Crystal & Space group & Case & Functional & Remark & ΔE$_{sub}$ [eV] \\
\hline
ordered Sc$_{0.5}$In$_{0.25}$Al$_{0.25}$N & C2/m, monoclinic & Zn-on-Al substitution (Zn$_{\mathrm{Al}}$), 1 in 4 & PBE & - & 3.44 \\
SnGe13Si2 & P3m1 & In substituting for Ge (site 8 of 13), 1 in 39 & PET-OMat-S (machine-learned potential) & - & 0.79 \\
CuTi2S4 & I41/amd & Sn substituting for Ti, 1 in 8 & PBE & doubtful: it includes the strain energy of another functional's geometry & 3.14 \\
ordered Hf$_{0.5}$Ti$_{0.5}$O$_{2}$ & Pmc2$_{1}$, orthorhombic & Nb-on-Ti substitution (Nb$_{\mathrm{Ti}}$), 1 in 4 & SevenNet-l3i5 (machine-learned potential) & - & 1.45 \\